bixbyite-phase In₂O₃(111) after hydroxylation, with 3.4 OH/nm² in bridging positions, O atom (in CHO2; bonded to C, and to In of the surface; one of 2 alike) of the adsorbed product of the step OH* + HCOOH → O2CH* + H2O, coverage 0.56 per nm²; PBEsol ΔSCF on r2SCAN+rVV10 geometries (remark: not checked against measurements; the product may have lower forms); core-level O 1s binding-energy shift (relative to O bonded to C in gaseous HCOOH): -2.54 eV
F-decorated V_N near the interface between Al₂O₃ and GaN(0001), 0.9 Å into the GaN from interface 2, the N face, (000-1), of GaN against Al2O3; r2SCAN (remark: one site in one model; a lower state of another sort isn't counted; not checked against measurements); binding energy (positive if bound) relative to a free F atom (Fermi level at the VBM of GaN): 6.25 eV
clean rutile TiO₂(110) slab, ordered monolayer of the thiol C2H6S (R-SH → RS* + H*, R = ethyl, H* on a surface anion), 3.49 molecules per nm², 2 per cell; BEEF-vdW on rev-vdW-DF2 geometries (remark: this kind of calculation missed its lab check; sensitive to the slab's thickness; such changes were mostly too negative; protons moved, so the layer isn't quite the equation's product); change in work function on coating (the step in the vacuum level, with no band bending): -1.23 eV
cubic CoAl (cobalt aluminide) (space group Pm-3m), in uniaxial strain normal to (111), lateral lattice held; RPBE; true tensile stress (at 18% tensile strain): 28.0 GPa; true tensile stress (at 21% tensile strain): 28.7 GPa; true tensile stress (at 24% tensile strain): 29.1 GPa; true tensile stress (at 27% tensile strain): 29.2 GPa; true tensile stress (at 30% tensile strain): 29.1 GPa; true tensile stress (at 33% tensile strain): 28.8 GPa
AlCl₂I/NiAl(100) (Al-terminated); rev-vdW-DF2 (remark: some starts fell apart, so it may be short-lived); shortest bond from adsorbate Al to surface Al: 2.53 Å; shortest bond from adsorbate Cl to surface Al: 2.35 Å; shortest bond from adsorbate I to surface Al: 2.73 Å; longest Al-Cl bond length within the adsorbate: 2.37 Å; Al-I bond length within the adsorbate: 2.77 Å
sphalerite zinc selenide, substitutional Ge impurity at the Zn site (GeZn), in its lowest form at each charge; HSE06 (remark: not checked against measurements); relaxation volume (charge +1, Fermi level at the valence band top): 11.7 Å³; relaxation volume (charge +1, Fermi level at the conduction band bottom): 23.2 Å³; slope of the formation energy with tensile biaxial strain in the (001) plane (charge +1, Fermi level at the valence band top): -38 meV/%; slope of the formation energy with tensile strain under uniaxial stress along [110] (charge +1, Fermi level at the valence band top): -19 meV/%
alpha-quartz silica, P–Hf complex (PSi–HfSi), charge 0, spin 1/2, about C1 symmetry, nucleus: P with 4 O at 1.58 to 1.73 Å, part of the defect and with the most spin; DD-PBE0 on HSE06 geometries (remark: this charge is never the stable one; the isotropic part lacks core polarization); isotropic ³¹P hyperfine coupling a: 3524 MHz; axial ³¹P hyperfine coupling b (A∥ = a + 2b): 156 MHz
amorphous In-Ga-Zn-O (In:Ga:Zn = 1:2:1), Ga atom (bonded to 5 O at 1.85 to 2.30 Å), defect-free, quenched sample 8; LAK on r2SCAN geometries (remark: such values missed their lab check; a learned potential made the glass); quadrupole coupling C_Q of ⁷¹Ga: 21.7 MHz
amorphous In-Ga oxide (In:Ga = 1:5), O atom (bonded to 3 Ga; 2.90 Å from the defect) at an O vacancy (charge +2; the missing O was bonded to 1 In and 2 Ga; nearest metals Ga at 2.5 Å, In at 2.7 Å, In at 3.4 Å, Ga at 3.6 Å and Ga at 3.7 Å); LAK on r2SCAN geometries (remark: such values missed their lab check; a learned potential made the glass; includes a lasting rearrangement of the glass); quadrupole coupling C_Q of ¹⁷O: 4.13 MHz
the reaction Mo(C6H6)2* → Mo(C6H6)* + C6H6* on Mo(321) precovered with 10.8 O per nm², 1.67 nm² cell; r2SCAN+rVV10//rev-vdW-DF2 (remark: the same calculation in rev-vdW-DF2 missed its lab check on clean surfaces' barriers; includes a transfer of charge that depends on the cell, and is probably overstated; an adsorbed state may be short-lived; it may split as it lands; the barrier may be far too high, as the top wasn't joined to the reactant; no saddle, as the path falls straight to the products); energy of the proposed path's top above the adsorbed reactant: 2.31 eV
monoclinic zirconia (space group P2₁/c), Cl–Al complex (ClO–AlZr), charge +1, spin 1/2, on the O site with 3 Zr at a mean 2.09 Å, about C1 symmetry, nucleus: Al with 5 O at 1.81 to 2.04 Å and 1 Cl at 2.31 Å, part of the defect, 3.16 Å from the atom with the most spin; PBEsol on HSE06 geometries (remark: this charge is never the stable one; the isotropic part lacks core polarization); isotropic ²⁷Al hyperfine coupling a: 0.73 MHz; axial ²⁷Al hyperfine coupling b (A∥ = a + 2b): 0.36 MHz
first intermediate in the aqueous cleavage of the Si-Si bond of Si(OH)F-Si on an edge of a ten-atom cage cut from silicon and capped with H, as on a (100) face (a cluster model of silicon) by HF with H3O⁺, 3 further explicit waters, etchant at 1 mol/L, its parts already together, associative path; at this point: adduct; ωB97M-V/SMD//B3LYP-D4; Si-Si Wiberg bond order (bond to the leaving group): 0.93; intrinsic atomic orbital charge on the central Si: 1.14 e; intrinsic atomic orbital charge on the leaving Si: 0.00 e
Si₃Ge in the P-4m2 structure with 3.12% substitution of Ge by Te (3.8×10²⁰ cm⁻³), ordered alloy, periodic array of neutral dopants, at the undoped r2SCAN lattice, no spin-orbit coupling; r2SCAN (remark: not checked against measurements); spectral weight kept by the unfolded band (at the Fermi surface): 67 %; share of the band on Te (at the Fermi surface): 9.0 %; share of the band on the replaced atom before doping (at the Fermi surface): 1.1 %
H₂O on Cl/Ru(0001) at an Cl precoverage of 5.9 atoms/nm², 1.02 nm² cell; rev-vdW-DF2; shortest bond from adsorbate O to surface Ru: 2.24 Å; O-H bond length within the adsorbate: 0.98 Å
rutile SnO2 (space group P42/mnm), Cr on Sn's site, charge -1, spin 3/2, about D2h symmetry, nucleus: O with 3 Sn at 2.06 Å, 3.81 Å from the atom with the most spin, mean of 4 alike; HSE06; principal ¹⁷O hyperfine value (smallest in size): -0.74 MHz; principal ¹⁷O hyperfine value (middle in size): -0.89 MHz; principal ¹⁷O hyperfine value (largest in size): -1.46 MHz; core-polarization part of the isotropic ¹⁷O hyperfine coupling: 0.07 MHz
aqueous [Fe(C2H7O7P2)(H2O)5]⁺, octahedral, quintet, ligand bound by 1 phosphoryl O, protonated at alcohol O and phosphoryl O ×3; ligand, in any protonation state: 1-hydroxyethane-1,1-diphosphonate; ωB97M-V/SMD//B3LYP-D4 with no outer waters; Wiberg bond order from Fe to the ligand's phosphoryl O: 0.23; lowest Wiberg bond order from Fe to water: 0.14; highest Wiberg bond order from Fe to water: 0.15
α-AlF3(01-12) at its sixfold site, reaction Al* + 3 F* + 3 Htfac(g) → Al vacancy + Al(tfac)3(g) + 3 HF(g) (tfac = trifluoroacetylacetonate) at a top Al atom (originally bonded to 6 F), 1.92 nm² cell; ωB97M-V//r2SCAN+rVV10 (remark: r2SCAN+rVV10 missed its lab check on which materials etch); overall reaction energy per atom removed: 4.02 eV
N substituting for O near the a-Al₂O₃/a-In₃GaZn₂O₈ interface, 2.4 Å into the amorphous In3GaZn2O8 from interface 1, at a site bonded to 2 Ga + 1 Zn; HSE06 (remark: one site in one model; the glass itself may hold the carrier; includes a wider rearrangement of the stack; not converged with the cell's size; its depth differs with its charge; this method missed its lab check; includes rebonding); mass-weighted displacement ΔQ between the charge states (+5/0): 33.8 amu^½ Å
rock salt magnesium oxide, N–Ga complex (NO–GaMg), charge -1, spin 1/2, about C4v symmetry, nucleus: Mg with 1 N at 2.08 Å and 5 O at 2.12 to 2.13 Å, 3.98 Å from the atom with the most spin; r2SCAN on HSE06 geometries (remark: this charge is never the stable one); quadrupole coupling eQVzz/h of ²⁵Mg: -5.71 MHz; net spin on the atom (in its Voronoi cell): 0.011 electrons
*CCHCHO → *CCHCO + *H over Pt(111); harmonic transition-state theory on r2SCAN+rVV10//rev-vdW-DF2 (remark: the same calculation in rev-vdW-DF2 missed its lab check on barriers); log10 of the forward rate constant in s⁻¹ (200 °C): 8.6; log10 of the forward rate constant in s⁻¹ (300 °C): 9.4; log10 of the forward rate constant in s⁻¹ (400 °C): 10.1; log10 of the backward rate constant in s⁻¹ (300 °C, per site at unit coverages): 4.2
Ga₂O₃ in the amorphous phase, O atom (bonded to 3 Ga; 3.01 Å from the defect) at interstitial H (charge -1; as a hydroxyl; nearest metals Ga at 2.3 Å, Ga at 2.3 Å, Ga at 2.4 Å, Ga at 2.5 Å and Ga at 2.9 Å); HSE06 on r2SCAN geometries (remark: such values missed their lab check; a learned potential made the glass; metals trap two of the electrons; includes a lasting rearrangement of the glass); quadrupole coupling C_Q of ¹⁷O: 6.21 MHz
SiBr₃OH + H₂O → SiBr₂(OH)₂ + HBr (gas-phase protonolysis); ωB97X-D3(BJ); Si-O distance (new bond in the first product): 1.62 Å; Si-O Mayer bond order (new bond in the first product): 1.33; Hirshfeld charge on the Si in the first product: 0.43 e; H-Br distance (new bond in the second product): 1.42 Å; H-Br Mayer bond order (new bond in the second product): 0.99
Cu(111) (clean surface), O atom (in C10H14CuO4; bonded to C and Cu; one of 2 alike) of the adsorbed product of the step Cu(acac)2 → Cu(acac)* + acac*, coverage 1.14 per nm²; PBEsol ΔSCF on r2SCAN+rVV10 geometries (remark: its lab check passed, but had no case like this; the product may have lower forms); core-level O 1s binding energy (from the Fermi level, calibrated to one measured line): 530.98 eV
Si₀.₅Ge₀.₅(100)-(2×1):H surface (initially one H per dimer atom) with HF added at a coverage of 1.6 nm⁻², recoil ejection of H from the surface, kick along the outward normal to the H atom, which has 1 H-Ge bond to the surface and is outermost, 1.22 nm² cell at 0 K; r2SCAN+rVV10 on r2SCAN geometries (remark: not checked against measurements); frozen-atom removal energy (to take neutral H far away with every atom frozen): 3.19 eV